Computed values

MnPd9Ga2 (P4/mmm, No. 123) by DFT (r2SCAN) → ΔHf -0.4 eV per atom
Sc6Co2Te (Immm) by DFT (r2SCAN) → ΔHf -0.4 eV per atom
Mg4PdPt3 (R-3m) by DFT (r2SCAN) → ΔHf -0.9 eV per atom
Rb3KZn2F9 (P-3m1, No. 164) by DFT (r2SCAN) → ΔHf -2.7 eV per atom
FeIr3 (Cmmm, No. 65) by DFT (r2SCAN) → ΔHf -0.1 eV per atom
Rb2Pu3O8(SeO3)2 (P-1, No. 2) by r2SCAN+U → ΔHf -2.2 eV per atom
Au2BiSb2 (R-3m, No. 166) by r2SCAN+rVV10 → ΔHf 0.0 eV per atom
Ba2BiTaO6 (C2/m) by DFT (r2SCAN) → ΔHf -2.8 eV per atom
Ba2LaB18 (P4/mmm, No. 123) by DFT (r2SCAN) → ΔHf -0.6 eV per atom
Ca2HoTaO6 (P21/c, No. 14) by DFT (r2SCAN) → ΔHf -3.5 eV per atom
YSc2Se3 (Immm, No. 71) by DFT (r2SCAN) → ΔHf -1.9 eV per atom
Na7U5Si4O24 (P-1, No. 2) by r2SCAN+U → ΔHf -3.1 eV per atom
Sr2Ir (Fm-3m, No. 225) by DFT (r2SCAN) → ΔHf -0.1 eV per atom
V6AuGe (Pm-3, No. 200) by DFT (r2SCAN) → ΔHf -0.2 eV per atom
tin monosulfide (P3m1, No. 156) by r2SCAN+rVV10 → ΔHf -0.4 eV per atom; vs experiment: SnS (Pnma): formation enthalpy -100 kJ/mol, or -0.518 eV/atom (298 K)
Sr2SnSe4 (P21/m, No. 11) by r2SCAN+rVV10 → ΔHf -1.5 eV per atom